DFT results

shorted HfO2-based FeCAP (Pca21 phase, (111) orientation) with Rh(111) electrodes, 6 cation planes thick, fcc Rh strained to fit the film, abrupt single-domain model, polarization counted from cubic fluorite, at the interface that the polarization points away from by r2SCAN+rVV10 (remark: not checked against measurements) -> areal number density of film O to electrode Rh contacts 8.9 per nm², shortest O(film)–Rh(electrode) distance 1.98 Å, average O(film)–Rh(electrode) bond length 2.13 Å, areal number density of film Hf to electrode Rh contacts 33.4 per nm², shortest Hf(film)–Rh(electrode) distance 2.94 Å, average Hf(film)–Rh(electrode) bond length 3.43 Å
metal–ferroelectric–metal stack (P4mm BaTiO3 (001) film, RhAl (001) electrodes with Rh termination, short-circuited), 16 cation planes thick, ending in TiO2 below and BaO above, CsCl-type RhAl strained to fit the film, abrupt single-domain model, polarized toward the top interface, reached by spontaneous reversal from the opposite polarity, at the interface that the polarization points away from by r2SCAN+rVV10 (remark: not checked against measurements; the electrode is strained by up to 5.7%) -> areal number density of film O to electrode Rh contacts 12.7 per nm², shortest O(film)–Rh(electrode) distance 2.08 Å, average O(film)–Rh(electrode) bond length 2.08 Å, areal number density of film Ti to electrode Rh contacts 25.4 per nm², shortest Ti(film)–Rh(electrode) distance 2.95 Å, average Ti(film)–Rh(electrode) bond length 2.95 Å